| Formula | Space group | Case | Functional | Remark | Result |
|---|---|---|---|---|---|
| RhAg2SiSe5 | P2_1/m | - | PET-MAD, harmonic, on a structure that the potential relaxed and DFT didn't | - | lowest optical phonon at Γ (negative if imaginary) by a learned potential 25 cm⁻¹; highest phonon at Γ without the LO shift by a learned potential 439 cm⁻¹; lowest phonon among the waves that double the cell (negative if imaginary) by a learned potential 15 cm⁻¹; most imaginary phonon (negative, or 0 if there is none) by a learned potential 0 cm⁻¹; top of the phonon spectrum by a learned potential 443 cm⁻¹; mean phonon frequency by a learned potential 159 cm⁻¹ |
| MnReTa2 | Fm-3m | - | r²SCAN | - | computed band gap 0.00 eV |
| Y8C3N | R-3m | - | r2SCAN+rVV10 | - | volume 22.4 Å³ per atom |
| La6Co5GeC5 | Pmmm | - | r²SCAN | - | largest atomic moment 1.43 μB; magnetisation 0.00 T; size of the spin polarisation at Fermi level 0.00 %; lead of parallel spins over the best other order -111 meV per magnetic atom |
| AlCo4La2 | P-6m2 | double counting: fixed, kelvin: 600 | PBEsol+DMFT at 600 K with a fixed double counting, paramagnetic | - | paramagnet's gap by DMFT 0.0 eV; mass enhancement by DMFT 1.90; electronic heat capacity coefficient γ by DMFT, per formula unit 46.2 mJ/(mol K²); paramagnet's largest lasting local moment along one axis by DMFT 0.80 μB; largest instantaneous local moment along one axis by DMFT 1.62 μB |
| double perovskite RuTmSr2O6 | - | - | HSE06 | 4f levels left out | computed least direct gap 2.50 eV |
| WZnSiN4 | Cmcm | - | r²SCAN | - | volume 10.4 Å³ per atom |
| MoMnF5 | P1 | - | r2SCAN+U | - | net moment 0.00 μB per atom |